DFT results

monoclinic Cu3Zn (space group C2/m) / HSEsol / density of states within about 0.4 eV of the Fermi level 0.209 states/eV per atom
tetragonal Ti2ZnSn (space group P4/mmm), Sn-site Pb, on 1 of 8 sublattice sites / r2SCAN / density of states within about 0.4 eV of the Fermi level 0.710 states/eV per atom
monoclinic Sc3Pd2Ge4 (space group C2/m), neutral H interstitial, 27-site supercell / HSE06 / density of states within about 0.4 eV of the Fermi level 0.255 states/eV per atom
Hf4Co7Ge6 (space group Im-3m), W substituting for Hf, 1 in 8 / PBEsol / density of states within about 0.4 eV of the Fermi level 0.580 states/eV per atom / spin polarisation near the Fermi level 1.94 % / net spin moment of the cell 1.087 μB / largest spin moment on one atom 0.258 μB
monoclinic Pt5PdSe12 (space group C2/m), neutral Pt self-interstitial, 36-site supercell / r²SCAN+D3(BJ) / density of states within about 0.4 eV of the Fermi level 0.308 states/eV per atom
orthorhombic Ca2Pd5PtAl4 (space group Cmmm) / HSEsol (remark: doubtful) / density of states within about 0.4 eV of the Fermi level 0.204 states/eV per atom
cubic Hf2MoPd (space group Fm-3m), neutral antisite Hf on the Mo sublattice, 32-site supercell / PBEsol / density of states within about 0.4 eV of the Fermi level 0.617 states/eV per atom
cubic Cr2Ir (space group Fd-3m), neutral Ir vacancy, 24-site supercell / PBEsol / density of states within about 0.4 eV of the Fermi level 0.836 states/eV per atom
trigonal Ni4Ag3In3 (space group P-3m1), neutral Ni self-interstitial, 30-site supercell / v2-sregTM / density of states within about 0.4 eV of the Fermi level 0.570 states/eV per atom
tetragonal Mg3Ag12Al (space group P4/mmm), neutral Ag vacancy (site 4 of 5), 32-site supercell / HSE06 / density of states within about 0.4 eV of the Fermi level 0.259 states/eV per atom
4H(a)-TaSe2, Ta-site Pd (site 1 of 3), on 1 of 16 sublattice sites / HSE06+D3(BJ) (remark: doubtful: the cells may differ in a second way, such as a distortion that only some of them made, so their differences needn't come from the stated change) / density of states within about 0.4 eV of the Fermi level 0.360 states/eV per atom
orthorhombic La2Ag3Ni (space group Pmm2) / HSE06 / density of states within about 0.4 eV of the Fermi level 0.570 states/eV per atom
monoclinic Ag3TeS3 (space group P21/m) / r²SCAN+SOC / density of states within about 0.4 eV of the Fermi level 0.207 states/eV per atom
ScNi2In (space group Fm-3m), Nb substituting for Sc, 25% Nb / r²SCAN+rVV10 / density of states within about 0.4 eV of the Fermi level 0.656 states/eV per atom
hexagonal Hf3B2Bi (space group P63/mmc) / HSEsol (remark: doubtful) / density of states within about 0.4 eV of the Fermi level 0.304 states/eV per atom
orthorhombic TaMo2ReSe8 (space group Pmm2), Mo-site Sb (site 2 of 2), on 1 of 4 sublattice sites / LDA+SOC / density of states within about 0.4 eV of the Fermi level 0.383 states/eV per atom / net spin moment of the cell 0.006 μB / largest spin moment on one atom 0.001 μB
trigonal TiMoS2Se2 (space group P3m1) / LDA / density of states within about 0.4 eV of the Fermi level 0.298 states/eV per atom
hexagonal Zr3Ta2Ge3 (space group P63/mcm), neutral Zr vacancy, 32-site supercell / HISS / density of states within about 0.4 eV of the Fermi level 0.353 states/eV per atom
tetragonal HfPt8 (space group I4/mmm) / HISS / density of states within about 0.4 eV of the Fermi level 0.660 states/eV per atom
cubic TiCr2 (space group Fd-3m) / LDA / density of states within about 0.4 eV of the Fermi level 0.706 states/eV per atom
orthorhombic Ta5Si3 (space group Fmmm), Si-site Fe (10-fold site), on 1 of 12 sublattice sites / HSE03 / density of states within about 0.4 eV of the Fermi level 0.284 states/eV per atom / spin polarisation near the Fermi level -11.92 % / net spin moment of the cell 3.22 μB / largest spin moment on one atom 3.173 μB
orthorhombic AgInS2 (space group Pmn21) / r2SCAN / density of states within about 0.4 eV of the Fermi level 0.055 states/eV per atom
rhombohedral MoB2, B-site Se (site 1 of 2), on 1 of 16 sublattice sites / HSE06 / density of states within about 0.4 eV of the Fermi level 0.202 states/eV per atom
monoclinic PdTa2S4Se2 (space group C2/m) / LDA / density of states within about 0.4 eV of the Fermi level 0.155 states/eV per atom
TaCo2B4 (space group Immm) / r2SCAN / density of states within about 0.4 eV of the Fermi level 0.285 states/eV per atom
Mn4PdPtNi6 (space group C2/m) / optPBE-vdW / density of states within about 0.4 eV of the Fermi level 0.998 states/eV per atom / spin polarisation near the Fermi level 24.64 % / largest spin moment on one atom 3.423 μB
hexagonal SrIrZn2 (space group P63/mmc) / HSE06 / density of states within about 0.4 eV of the Fermi level 0.439 states/eV per atom
tetragonal TiVGe (space group P4/nmm) / LDA / density of states within about 0.4 eV of the Fermi level 0.621 states/eV per atom
orthorhombic CaAuBi (space group Cmc21), Bi-site Ge, on 1 of 8 sublattice sites / HSE06 / density of states within about 0.4 eV of the Fermi level 0.119 states/eV per atom
trigonal Mg7In4Sn (space group P-3m1), neutral In vacancy (site 1 of 2), 48-site supercell / mBEEF / density of states within about 0.4 eV of the Fermi level 0.355 states/eV per atom
trigonal Nb2Mo6C3N5 (space group P3m1), Mo-site W (site 2 of 6), W doping level: 16.7% / r2SCAN / density of states within about 0.4 eV of the Fermi level 0.308 states/eV per atom
monoclinic Sr2CaZn9 (space group C2/m) / HSE06 / density of states within about 0.4 eV of the Fermi level 0.394 states/eV per atom